Calculations on a surface Si atom (bonded to 3 Si, and to Hf of the adsorbate; 0.1 Å above the adsorbate-free surface's top heavy atom) beside the adsorbed product of the step Si-H* + Hf(OMe)4 → Si-Hf(OMe)3* + MeOH on Si(100)-(2×1), with one H on each dimer atom (coverage 0.85 per nm²) with r2SCAN+rVV10 (remark: the product may have lower forms) yield a shortest bond length Si-Si of 2.36 Å, a longest bond length Si-Si of 2.42 Å and a bond length Si-Hf (to the adsorbate) of 2.71 Å.